DFT results

r2SCAN gives TiHfCSb in P3̄m1 a real part of the dielectric function at 633 nm of -2.1 and an absorptive part ε2 of the complex permittivity for 633 nm light of 17.
r2SCAN predicts that Ni₆ScP₄ in P6̄m2 has an electron occupation of the 3d subshell per scandium atom of 2.1, a barycentre of the filled part of the Sc 3d band referenced to the Fermi energy of -3.26 eV, an electron occupation of the 3d subshell per nickel atom of 8.8, a barycentre of the filled part of the Ni 3d band referenced to the Fermi energy of -2.79 eV, an electron occupation of the 3p subshell per phosphorus atom of 3.8 and a barycentre of the filled part of the P 3p band referenced to the Fermi energy of -5.58 eV.
r2SCAN gives AlY₃ in P6₃/mmc a formation energy from the elements of -0.21 eV per atom.
r2SCAN predicts that the 121Sb Mössbauer resonance in PtPd₄Sb₂ in P4/mmm has a mean isomer shift δ with respect to InSb of 1.39 mm/s.
r2SCAN gives In₅Ru₆Ta in Cmmm a mean Bader basin volume V_Bader of Ta of 13.2 Å^3, a mean Bader basin volume V_Bader of Ru of 17.9 Å^3 and a mean Bader basin volume V_Bader of In of 14.8 Å^3.
r2SCAN+rVV10 predicts that AuAg₂BaBr₈ in P1̄ has a formation energy from the elements of -0.81 eV per atom.
r2SCAN+rVV10 predicts that RbNaN₂H₄ in Pnma has a me* along c of 0.43 m₀, a conduction-band effective mass along b of 0.43 m₀ and a me* along a of 0.50 m₀.
r2SCAN+U+rVV10 predicts that MnTlSbCl₆ in P312 has a Vzz(Sb) of 0.56 ×10²¹ V/m², an EFG asymmetry parameter η at the Sb site of 0.02, a size of the Sb NMR quadrupolar coupling CQ of 7.41 MHz, a highest zero-field quadrupole resonance frequency of the Sb nuclei of 2.22 MHz, a Vzz(Cl) of -8.45 ×10²¹ V/m² and an EFG asymmetry parameter η at the Cl site of 0.91.
r2SCAN+U predicts that LiCu(SO4)F in C2/c has an atomic volume of 10.9 Å³ per atom.
r2SCAN+rVV10 predicts that Nb₇Te₁₂ in C2/m has an elastic constant C11 of 115 GPa, an elastic constant C12 of 28.9 GPa, an elastic constant C13 of 23.2 GPa, an elastic constant C22 of 115 GPa, an elastic constant C23 of 23.2 GPa and an elastic constant C33 of 66.2 GPa.
r2SCAN predicts that Ga₂ZnRuBa in P4/mmm has an intensity reflection coefficient at 450 nm of 44 %, an intensity reflection coefficient at 550 nm of 41 %, an intensity reflection coefficient at 633 nm of 41 % and an intensity reflection coefficient at 650 nm of 41 %.
r2SCAN+rVV10 predicts that Bi₂La₄PS in Imma has an intensity reflection coefficient at 450 nm of 36 %, an intensity reflection coefficient at 550 nm of 33 %, an intensity reflection coefficient at 633 nm of 31 % and an intensity reflection coefficient at 650 nm of 31 %.